DFT results

ZnMgO2 (11-20) surface (space group #156), thickness t = 9.9 Å | DFT-LDA | E_vac − E_VBM: 6.11 eV
lithium gallium sulfide (LiGaS2), slab cut parallel to the (11-20) plane, ca. 8 Å thick, in the ordered crystal's own setting, outermost S sites occupied by Se | PBE+D3(BJ) | E_vac − E_VBM: 5.99 eV